DFT results

formula & system & functional & remark & precursor-state adsorption energy before reaction (negative = bound) [eV] & energy of reaction, from isolated reactants to product [eV] \\
\hline
Si(111) surface with all other surface sites capped by H & reaction SiH3CH3(g) → SiH3* + CH3* (dissociative adsorption) at two neighbouring top atoms (bare Si and bare Si), surface supercell of 1.15 nm² & rev-vdW-DF2//r²SCAN+rVV10 & not checked against measurements & -0.52 & -2.58 \\